Computed values

r2SCAN+U run on Eu₂PuMoO₆ (space group C2/m, no. 12) finished: net moment = 2.00 μB/atom
DFT (r2SCAN) run on TaNb₂Rh (space group Ama2, no. 40) finished: resistivity times mean free path along worst axis = 17.1 ×10⁻¹⁶ Ω m²
DFT (r2SCAN) run on CoNi₂Pt₉ (space group P4/mmm, no. 123) finished: mean Bader charge (Co) = 0.79 e, mean Bader charge (Ni) = 0.55 e, mean Bader charge (Pt) = -0.21 e
DFT (r2SCAN) run on YAu₄Al₂ (space group Pnma, no. 62) finished: resistivity times mean free path along worst axis = 31.1 ×10⁻¹⁶ Ω m²